Task: estimate the the study of a defect (r2SCAN, against HSE06's band edges) result for selenium-site bismuth in ordered Mg₀.₂₅Zn₀.₇₅Se (I4̄2m, #121).
Answer: defect formation energy (DFE) with E_F at the center of the band gap, under defect-favoring growth conditions 1.76 eV

Task: estimate the the study of a defect (r2SCAN+rVV10, against HSE06's band edges) result for an interstitial hydrogen atom in Ag₂CdGeTe₃Se (Cm, #8).
Answer: defect formation energy (DFE) with E_F at the center of the band gap, under defect-favoring growth conditions 1.48 eV